DFT results

At the ωB97M-V/SMD//B3LYP-D4 level, the second intermediate in the aqueous cleavage of the Si-C bond of SiF3-CH=CH2 (a cluster model of a low-k film, as made or after a plasma) by HF2⁻ (3 further explicit waters, etchant at 1 mol/L, associative path; at this point: adduct) shows a Si-C Wiberg bond order (bond to the leaving group) of 0.68, an intrinsic atomic orbital charge on the central Si of 1.89 e and an intrinsic atomic orbital charge on the leaving C of -0.57 e.

According to PBEsol + Kubo-Greenwood, Ru48Ta12N40 with an amorphous structure (melt-quench model, fixed atomic positions) (remark: the same calculation in r2SCAN missed its lab check on glasses; some light atoms bonded to each other; a learned potential made the glass) has a residual resistivity of 196 μΩ cm.

At the PBEsol on r2SCAN geometries level, the point defect Fe_C in trigonal tantalum hemicarbide (Ta2C) (No. 164) (remark: not checked against measurements) shows a solution energy (against bulk Fe and diamond) of 6.34 eV.

At the r²SCAN level, an O atom (of a hydroxyl; neighbours In at 2.19 Å (which has 5 O), In at 2.31 Å (6 O), In at 2.47 Å (5 O); H at 0.974 Å; 0.97 Å from the defect) at interstitial H (charge +1; as a hydroxyl; nearest metals In at 2.6 Å, In at 2.7 Å, In at 3.1 Å, In at 3.3 Å and In at 3.4 Å) in amorphous form of In2O3 (remark: not checked against measurements; a learned potential made the glass; includes a lasting rearrangement of the glass; without the cell's charged background, about 0.2 eV higher per unit of positive charge; with the core hole its sign may differ) shows an initial-state O 1s binding-energy shift (relative to its element's mean in the defect-free film) of 0.36 eV and an initial-state O 1s binding-energy shift (relative to the same atom without the defect) of 0.79 eV.

According to r2SCAN+rVV10, the reaction Hf-N + H2 → Hf-H + H-N of one molecule with one Hf-N bond in amorphous Hf2Si2O5N2 network (at one 2.05 Å bond picked for a low transition state, with the attacked Hf bonded to 4 O and 1 N, and the leaving N to 1 Si and 2 Hf at angles of 99° and 122° to the bond, in the product) (remark: a learned potential made the glass; other bonds change too; the attacked bond doesn't fully break) has a distance from the attacked Hf to the leaving N of 2.20 Å, a distance from the attacked Hf to the molecule's attacking H of 1.92 Å, a distance from the molecule's attacking H to the transferred H of 2.24 Å and a distance from the leaving N to the transferred H of 1.03 Å.

At the PBEsol on HSE06 geometries level, a nearest-neighbor Sb_Si–Te_Si pair in c-silicon (charge 0, spin 1/2, about C3v symmetry, nucleus: Si with 4 Si at 2.34 to 2.36 Å, 5.75 Å from the atom with the most spin, mean of 3 alike) (remark: the cell is far too small for this state; the isotropic part lacks core polarization) shows an isotropic ²⁹Si hyperfine coupling a of -22.4 MHz and an axial ²⁹Si hyperfine coupling b (A∥ = a + 2b) of -0.34 MHz.

According to HSE06 on r2SCAN geometries, an O atom (bonded to 3 In; 3.09 Å from the defect) at an O vacancy holding one H (charge -1; as H on metal; the missing O was bonded to 3 In and 1 Zn; nearest metals In at 2.1 Å, In at 2.1 Å, Zn at 2.2 Å, In at 2.6 Å and Zn at 3.7 Å) in amorphous InGaZnO_x (In/Ga/Zn molar ratio 10/1/1) (remark: such values missed their lab check; a learned potential made the glass; it may ionize in a larger cell; metals trap two of the electrons, and in HSE06 such forms are almost never as stable as charge +1) has a quadrupole coupling C_Q of ¹⁷O of 3.08 MHz.

At the optB88-vdW//rev-vdW-DF2 level, SiH3SiHSiH3 adsorbed on Si-terminated IrSi(011) (axes b < a < c) precovered with 4.4 PF3 per nm² (1.57 nm² surface supercell) (remark: the same calculation in rev-vdW-DF2 missed its lab check on clean surfaces; an adsorbate has partly split) shows a formation energy (against SiH4(g) and H2(g)) of -0.62 eV.